DFT results

amorphous In-Ga oxide (In:Ga = 1:5), Ga atom (bonded to 5 O; 3.59 Å from the defect) at interstitial H (charge -1; as H on metal; nearest metals Ga at 1.6 Å, In at 2.3 Å, Ga at 3.0 Å, In at 3.1 Å and Ga at 3.2 Å) / LAK on r²SCAN geometries (remark: such values missed their lab check; a learned potential made the glass; usually not the lowest form at this charge) / ⁷¹Ga quadrupole coupling C_Q (eQV_zz/h) -12.9 MHz
bare Nb(110) following sulfur adsorption, 19.6 × 10¹⁴ cm⁻² S added, reaction S(g) → S(surface), 0.92 nm² cell / RPBE//r²SCAN+rVV10 (remark: r2SCAN+rVV10 missed its lab check; a rebuilt layer, which a real surface needn't reach) / average reaction energy from zero to this coverage -4.88 eV
wurtzite aluminum nitride in P6₃mc, hexagonal, Cr on the Al site, charge +2, spin 1/2, about Cs symmetry, nucleus: Al with 4 N at 1.87 to 1.97 Å, 3.12 Å from the atom with the most spin, mean of 2 alike / HSE06 (remark: the isotropic part lacks core polarization) / ²⁷Al principal hyperfine constant Aii (smallest in magnitude) 8.55 MHz / ²⁷Al principal hyperfine constant Aii (middle in magnitude) 9.12 MHz / largest-magnitude principal value of the ²⁷Al hyperfine tensor 13.2 MHz
CH₃CH₂I* dissociation to C₂H₅* and I* on the PhEt-covered Ru(0001) surface (1.3 PhEt/nm²), 1.59 nm² cell, PhEt: ethylbenzene / harmonic transition-state theory on rev-vdW-DF2 (remark: this method missed its lab check on clean surfaces' barriers) / log10(kf/s⁻¹) at 200 °C 10.0 / log10(kf/s⁻¹) at 300 °C 10.6 / log10(kf/s⁻¹) at 400 °C 11.0 / log10 of the reverse reaction rate per site in s⁻¹ at unit coverages and 300 °C -2.3